Crystal	Theory	Remark	Result
intralayer interstitial Si in free-standing monolayer WS2 (2H phase)	rev-vdW-DF2	-	most stable charge with Fermi level in mid gap 0.00 e
a vacancy of Te beside a vacancy of Te across the layer in free-standing monolayer 2H-MoTe2	rev-vdW-DF2	-	most stable charge with Fermi level in mid gap 0.00 e
N on S's site beside N on S's site in the same plane in free-standing monolayer 2H-MoS2	rev-vdW-DF2	-	most stable charge with Fermi level in mid gap 0.00 e
MoSi2N4 (monolayer, freestanding) with Si in place of one inner N atom	rev-vdW-DF2	-	most stable charge with Fermi level in mid gap -1 e
single V atom substituted for W in free-standing monolayer 2H-WTe2	dielectric-dependent range-separated hybrid r2SCAN	-	most stable charge with Fermi level in mid gap -1 e; highest stable charge 1 e; lowest stable charge -1 e
Fe_Se point defect in suspended monolayer 2H-MoSe2	rev-vdW-DF2	-	most stable charge with Fermi level in mid gap 0.00 e
(NH2)_Se in free-standing monolayer 2H-WSe2	HSE06	a charge is only barely stable	most stable charge with Fermi level in mid gap 1 e; highest stable charge 1 e; lowest stable charge -1 e
Cr_N defect in a freestanding h-BN monolayer	r2SCAN+rVV10	-	most stable charge with Fermi level in mid gap 0.00 e
Ti interstitial inside the layer of free-standing monolayer 1T-PtSe2	r2SCAN+rVV10	-	most stable charge with Fermi level in mid gap 0.00 e
Se-site Te in free-standing 1T-HfSe2 single layer	r2SCAN+rVV10	-	most stable charge with Fermi level in mid gap 0.00 e
Se-site N in free-standing 1T-SnSe2 single layer	HSE06	-	most stable charge with Fermi level in mid gap 1 e; highest stable charge 1 e; lowest stable charge -1 e
Hf-site W in free-standing 1T-HfS2 single layer	dielectric-dependent range-separated hybrid r2SCAN	-	most stable charge with Fermi level in mid gap 0.00 e; highest stable charge 2 e; lowest stable charge -1 e
H adatom on free-standing monolayer phosphorene	dielectric-dependent range-separated hybrid r2SCAN	-	most stable charge with Fermi level in mid gap 0.00 e; highest stable charge 1 e; lowest stable charge -1 e
double Se vacancy on adjacent sites of the same plane in free-standing monolayer 1T-ZrSe2	HSE06	a further charge may be stable	most stable charge with Fermi level in mid gap 2 e; highest stable charge 2 e; lowest stable charge 0.00 e
Zr-site Re in free-standing 1T-ZrS2 single layer	r2SCAN+rVV10	-	most stable charge with Fermi level in mid gap 0.00 e
interstitial Ga inside the layer of free-standing monolayer GaSe	HSE06	-	most stable charge with Fermi level in mid gap 1 e; highest stable charge 1 e; lowest stable charge -1 e
interstitial C inside the layer in free-standing monolayer InSe	rev-vdW-DF2	-	most stable charge with Fermi level in mid gap 0.00 e
an adatom of O on free-standing monolayer GaS	HSE06	-	most stable charge with Fermi level in mid gap 0.00 e; only stable charge 0.00 e
Ir at the Pd site of monolayer PdSe2 in the pentagonal phase (free-standing)	dielectric-dependent range-separated hybrid r2SCAN	-	most stable charge with Fermi level in mid gap 0.00 e; highest stable charge 1 e; lowest stable charge -1 e
H adatom on freestanding monolayer buckled arsenene	dielectric-dependent range-separated hybrid r2SCAN	-	most stable charge with Fermi level in mid gap 0.00 e; highest stable charge 1 e; lowest stable charge -1 e
Co on Pt's site in free-standing monolayer 1T-PtS2	rev-vdW-DF2	-	most stable charge with Fermi level in mid gap -1 e
V_Se in free-standing single-layer SnSe, puckered structure	rev-vdW-DF2	-	most stable charge with Fermi level in mid gap 0.00 e